First-principles data

Compound & System & Functional & Remark & Result \\
\hline
B incorporated interstitially just under the mixed Si–Ti termination of Ti5Si3(0001) & B: 2.1 at./nm², strongest-binding site 2.15–4.3 Å deep & r²SCAN+rVV10 on rescaled rev-vdW-DF2 geometries & the same calculation in rev-vdW-DF2 missed its lab check on pure metals; the slab may have a lower magnetic state & reaction energy ΔE for BH3(g) → absorbed B + 3/2 H2(g) (ΔE < 0 exothermic) -2.27 eV; energy relative to adsorbed B -1.90 eV \\
interstitial B atom beneath the θ-CuAl2(001) surface with Al termination & B: 1.4 at./nm², strongest-binding site 2.15–5 Å deep & RPBE on rescaled rev-vdW-DF2 geometries & the same calculation in rev-vdW-DF2 missed its lab check on pure metals & reaction energy ΔE for BH3(g) → absorbed B + 3/2 H2(g) (ΔE < 0 exothermic) 0.30 eV; energy relative to adsorbed B 0.26 eV \\
subsurface interstitial B under the Al-terminated Al3Ti(110) surface & 1.4 B atoms/nm², most stable site 2.15 to 5 Å deep & r²SCAN+rVV10 on rescaled rev-vdW-DF2 geometries & the same calculation in rev-vdW-DF2 missed its lab check on pure metals & reaction energy ΔE for BH3(g) → absorbed B + 3/2 H2(g) (ΔE < 0 exothermic) -0.20 eV; energy relative to adsorbed B -0.58 eV \\
N incorporated interstitially just under the mixed Ni–Si termination of NiSi(010) & axis convention b < a < c, θ(N) = 1.7 nm⁻², preferred site between 2.15 and 4.3 Å deep & BEEF-vdW on rescaled rev-vdW-DF2 geometries & the same calculation in rev-vdW-DF2 missed its lab check on pure metals; run without spin, though it may be magnetic & reaction energy ΔE for NH3(g) → absorbed N + 3/2 H2(g) (ΔE < 0 exothermic) 2.61 eV; energy relative to adsorbed N 2.69 eV \\